r2SCAN meta-GGA run on Zn2GeSiN4 [I-4] finished: isochoric specific heat at 298 K = 0.462 J/(g K)